Simulation summary

According to r2SCAN meta-GGA, Ti3Sr2O8 (C2/m) has a net moment of 0.00 μB/atom. According to r2SCAN meta-GGA, the (110) surface of MgAl2Te4 (I-4) has a surface energy of 0.46 J/m2. According to r2SCAN meta-GGA, CdI2-type ZrTe2 has a resistivity times mean free path of 50.8 10⁻¹⁶ Ω m², a resistivity times mean free path, along the best axis of 40.3 10⁻¹⁶ Ω m², a resistivity times mean free path, along the worst axis of 106.1 10⁻¹⁶ Ω m² and a spin polarisation of the current, negative for the minority spin of 0.00 %. According to DFT (PBEsol), InNb3O9 (P21) has a volume of 12.0 Å³/atom. At the r2SCAN meta-GGA level, GdIr2Ga2 (P4/nmm) shows a density of 12.50 g/cm³, an energy above competing phases of 1 meV/atom, a cohesive energy of 5.56 eV/atom and a states at Fermi level of 0.42 per eV per atom. According to r2SCAN meta-GGA, the (001) surface of CoMn3 (Cmcm) has a surface energy of 1.98 J/m2. At the r2SCAN+rVV10 level, InY3Te2 (Immm) (remark: without scattering by electrons; metallic, and in good metals electrons carry most of the heat; the lattice part leaves out scattering by electrons, so may be too high) shows a lattice thermal conductivity along a at 300 K by the Boltzmann equation in r2SCAN of 13.96 W/(m K), a lattice thermal conductivity along b at 300 K by the Boltzmann equation in r2SCAN of 23.02 W/(m K), a lattice thermal conductivity along c at 300 K by the Boltzmann equation in r2SCAN of 13.94 W/(m K), a mean lattice thermal conductivity with one isotope of each element at 300 K by the Boltzmann equation in r2SCAN of 17.31 W/(m K) and a lattice thermal conductivity in its best direction at 300 K by the Boltzmann equation in r2SCAN of 23.02 W/(m K). According to HSE06, on the structure from r2SCAN, MoLuO4 (P2/c) has an electronic permittivity of 4.81. At the r2SCAN meta-GGA level, ZnLa2O4 (Pnma) shows a density of 5.61 g/cm³, an energy above competing phases of 37 meV/atom and a cohesive energy of 6.02 eV/atom. According to r2SCAN meta-GGA, Gd4TiO4Se4 (C2/m) (remark: the magnetic order is undecided) has a largest atomic moment of 6.85 μB, a magnetisation of 0.00 T and a lead of parallel spins over the best other order of -4 meV per magnetic atom. According to phonons alone in r2SCAN, at 300 K, Ga2Ba3Ge2 (Immm) has a mean free path of electrons at 300 K in r2SCAN of 4.6 nm. According to r2SCAN meta-GGA, TaTi5C6 (C2/m) has a density of 6.61 g/cm³, an energy above competing phases of -3 meV/atom, a cohesive energy of 7.40 eV/atom and a states at Fermi level of 0.18 per eV per atom. According to r2SCAN meta-GGA, La4SrSi3O13 (P63) has a bulk modulus of 123 GPa. According to r2SCAN meta-GGA, the (021) surface of orthopyroxene MgGeO3 has an ionization energy of 7.30 eV. At the r2SCAN meta-GGA level, Ag2SrSe2 (P-3m1) shows an energy of formation of -1.03 eV/atom. At the r2SCAN+rVV10 level, SrSeO4 (P21/c) shows an energy of formation of -1.91 eV/atom. In experiments on it, the formation enthalpy is -1143 kJ/mol (298 K). At the optB86b-vdW level, SnHgCu2SeS3 (Cm) shows a density of 5.78 g/cm³ and an energy above competing phases of 36 meV/atom. At the r2SCAN meta-GGA level, AlIrY (Pnma) shows a density of 8.94 g/cm³, an energy above competing phases of -21 meV/atom, a cohesive energy of 5.96 eV/atom and a states at Fermi level of 0.55 per eV per atom. According to HSE06 hybrid DFT, MoHfO4 (C2/m) has a calculated band gap of 1.29 eV. At the r2SCAN+rVV10 level, CuIn5S8 (C2) (temperature: 300) shows a lattice thermal conductivity along c at 300 K by the Boltzmann equation in r2SCAN of 3.99 W/(m K). According to r2SCAN's bands fitted to HSE06's (with spin-orbit coupling), Si2TeSe2 (Cc) has a band gap of the bands used, in HSE06 with spin-orbit coupling of 1.96 eV. At the r2SCAN meta-GGA level, Pd2LaSi (Cmcm) shows a net moment of 0.00 μB/atom. At the HSE06 hybrid DFT level, CdCuAgGeSe4 (I-4) (temperature: 300) shows a lattice thermal conductivity along c at 300 K by the Boltzmann equation in HSE06 of 1.48 W/(m K). According to r2SCAN meta-GGA, BaAs2 (Pc) has a net moment of 0.00 μB/atom.